{"compound": "substitutional Se on Ge or Si sites at the Ge/Si0.25Ge0.75(001) interface", "system": "1.59×10¹⁴ cm⁻²", "method": "HSE06", "remark": "the alloy is an ordered stand-in", "segregation energy (from the interior of Si0.25Ge0.75) [eV]": -0.07, "segregation energy (from the interior of Ge) [eV]": -0.11, "partition energy (inside Ge less inside Si0.25Ge0.75) [eV]": 0.04}
{"compound": "Al- or In-site Mg at the In0.5Al0.5As-on-InP(001) interface", "system": "0.72×10¹⁴ cm⁻²", "method": "r2SCAN", "segregation energy (from the interior of InP) [eV]": -0.05, "segregation energy (from the interior of In0.5Al0.5As) [eV]": 0.00}